According to rVV10, monoclinic Ge$_{6}$H$_{18}$F$_{2}$N$_{2}$Pd (C2/m, No. 12) has a formation energy per atom of -0.13 eV/atom.
According to r²SCAN, rhombohedral Ag$_{3}$AsO$_{3}$ (R3c, No. 161) (+1.5% isotropic strain within the (0001) plane) has a hole eff. mass (directional harmonic avg.) of 1.098 m_0, an elastic strain energy of 1.553 meV atom⁻¹ and an average in-plane stress (tensile positive) of 1.286 GPa.